Simulation summary

At the r²SCAN+rVV10 level, Sb2XeF14 (space group P-1) shows an electron effective mass at 18° from [111̄] of 8.9 m_0, an electron eff. mass (18° off the (100) normal) of 11 m_0 and an electron effective mass me* at 18° from c of 26 m_0.
According to r2SCAN, cesium thallium fluoride (CsTl₂F₇) (space group Cmmm) has an effective electron mass in the a direction of 0.37 m_0, a conduction-band effective mass along c of 0.45 m_0 and an electron mass parallel to the b-axis of 0.50 m_0.
At the r2SCAN level, strontium cadmium oxide (SrCd₂O₃) (space group Immm) shows an effective electron mass in the a direction of 0.21 m_0, a conduction-band effective mass along c of 0.22 m_0 and an electron mass parallel to the b-axis of 0.27 m_0.
According to r²SCAN+rVV10, C₁₆H₂₈Cl₂N₄PdS₂ (space group P1̄) has a me* along [110] of 0.45 m_0 and an electron effective mass at 9° from [11̄1̄] of 42 m_0.
According to r2SCAN, potassium osmium tungsten oxide (K₂Os₃WO₁₂) (space group Cm) has an effective electron mass in the a direction of 1.9 m_0 and an electron mass parallel to the b-axis of 3.4 m_0.
According to r²SCAN+rVV10, thallium cerium neptunium selenide (Tl₃Ce₂NpSe₆) (space group C2/m) has a conduction-band effective mass at 6° from the a axis of 11 m_0, an electron mass parallel to the b-axis of 14 m_0 and an electron effective mass me* at 6° from the (001) normal of 17 m_0.
According to r²SCAN+rVV10, copper manganese indium selenide (CuMn₂InSe₄) (space group I4̄2m) has an electron effective mass in the ab plane of 0.24 m_0 and a conduction-band effective mass along c of 0.33 m_0.
According to r²SCAN+rVV10, lithium cerium yttrium telluride (Li₃CeY₂Te₆) (space group C2/m) has an electron effective mass me* at 3° from the (001) normal of 0.54 m_0 and an effective electron mass m*e (⊥ to that direction) of 0.49 m_0.
At the r²SCAN+U level, cesium barium titanium fluoride (CsBaTiF₆) (space group Imma) shows an effective electron mass in the a direction of 3.3 m_0.
According to r²SCAN+U+rVV10, Ti₂IBr₃ (space group Pmn2₁) has an effective electron mass in the a direction of 2.8 m_0, an electron mass parallel to the b-axis of 3.8 m_0 and a conduction-band effective mass along c of 18 m_0.
According to r²SCAN+U, magnesium zinc manganese oxide (Mg₃₀ZnMnO₃₂) (space group P4/mmm) has an electron effective mass in the ab plane of 0.37 m_0 and a conduction-band effective mass along c of 0.38 m_0.
At the r2SCAN level, intermetallic K₅GaSn₂ (space group P2₁/m) shows an electron effective mass at 14° from [101] of 0.20 m_0 and an effective electron mass m*e (⊥ to that direction) of 0.32 m_0.
According to r2SCAN, NaBrO₂ (space group P2₁/c) has a conduction-band effective mass at 4° from the a axis of 0.73 m_0, an electron mass parallel to the b-axis of 2.4 m_0 and an electron effective mass me* at 4° from the (001) normal of 6.6 m_0.
According to r²SCAN+rVV10, thallium plutonium titanium sulfide (Tl₃Pu₃TiS₈) (space group R3̄m) has an electron effective mass in the ab plane of 0.38 m_0 and a conduction-band effective mass along c of 14 m_0.
According to r2SCAN, Rb₃(O₂)F₂ (space group Immm) has an effective electron mass in the a direction of 43 m_0.
At the r²SCAN+U level, cadmium cobalt tin oxide (CdCoSnO₄) (space group Imma) shows an electron mass parallel to the b-axis of 0.25 m_0, a conduction-band effective mass along c of 0.26 m_0 and an effective electron mass in the a direction of 0.27 m_0.
At the r²SCAN+rVV10 level, C4H10Cl4O2W (space group Cc) shows a conduction-band effective mass along c of 28 m_0.
At the r²SCAN+rVV10 level, cesium chloride (CsCl₂) (space group I4/mmm) shows an electron effective mass in the ab plane of 17 m_0 and a conduction-band effective mass along c of 1.2 m_0.
At the r²SCAN+rVV10 level, zinc antimonide (ZnSb₂) (space group P2₁/c) shows an electron effective mass me* at 9° from c of 0.12 m_0, an electron eff. mass (9° off the (100) normal) of 0.28 m_0 and an electron mass parallel to the b-axis of 0.36 m_0.
According to r²SCAN+rVV10, radium magnesium selenide (RaMg₂Se₃) (space group Immm) has an effective electron mass in the a direction of 0.35 m_0, a conduction-band effective mass along c of 0.41 m_0 and an electron mass parallel to the b-axis of 0.55 m_0.
According to r²SCAN+rVV10, Rb₂B₂Se₇ (space group C2/c) has an electron eff. mass (15° off the (100) normal) of 0.29 m_0, an electron effective mass me* at 15° from c of 2.6 m_0 and an electron mass parallel to the b-axis of 10 m_0.
According to r²SCAN+U, lithium nickel fluoride (Li₂NiF₄) (space group Imma) has an electron mass parallel to the b-axis of 5.0 m_0 and an effective electron mass in the a direction of 7.3 m_0.
At the r2SCAN level, mercury zinc sulfide (HgZnS₂) (space group Cm) shows an electron effective mass me* at 25° from c of 0.12 m_0, an electron mass parallel to the b-axis of 0.12 m_0 and an electron eff. mass (25° off the (100) normal) of 0.13 m_0.
According to r²SCAN+rVV10, cesium niobium bromide (CsNbBr₆) (space group C2/c) has an electron mass parallel to the b-axis of 2.7 m_0, an electron effective mass me* at 4° from c of 3.3 m_0 and an electron eff. mass (4° off the (100) normal) of 4.4 m_0.
According to r²SCAN+rVV10, C₁₆H₈F₈I₄S₂ (space group P1̄) has an electron effective mass at 4° from [111̄] of 0.36 m_0, an electron effective mass at 13° from [101] of 2.9 m_0 and an electron effective mass at 7° from [11̄0] of 7.1 m_0.
According to r²SCAN+rVV10, Rb2LiGaAs2 (space group Ibam) has a conduction-band effective mass along c of 0.32 m_0, an effective electron mass in the a direction of 0.74 m_0 and an electron mass parallel to the b-axis of 18 m_0.
At the r2SCAN level, cobalt germanide (CoGe) (space group Pnma) shows a conduction-band effective mass along c of 1.7 m_0, an electron mass parallel to the b-axis of 1.8 m_0 and an effective electron mass in the a direction of 3.2 m_0.
According to r2SCAN, Sr2NpO2N2 (space group I4/mmm) has an electron effective mass in the ab plane of 1.1 m_0.
At the r²SCAN+rVV10 level, K3TaSe4 (space group Pnma) shows an effective electron mass in the a direction of 1.9 m_0, a conduction-band effective mass along c of 2.5 m_0 and an electron mass parallel to the b-axis of 3.4 m_0.
At the r²SCAN+rVV10 level, Mg₃Si₂O₅(OH)₄ (space group P31m) shows an electron effective mass in the ab plane of 0.49 m_0 and a conduction-band effective mass along c of 0.60 m_0.
At the r²SCAN+rVV10 level, C₁₅H₁₁NS (space group Cmc2₁) shows an effective electron mass in the a direction of 2.2 m_0, an electron mass parallel to the b-axis of 2.4 m_0 and a conduction-band effective mass along c of 4.1 m_0.
According to r²SCAN+rVV10, CaBi2O4 (space group C2/m) has an electron eff. mass (15° off the (100) normal) of 0.35 m_0, an electron mass parallel to the b-axis of 0.48 m_0 and an electron effective mass me* at 15° from c of 1.1 m_0.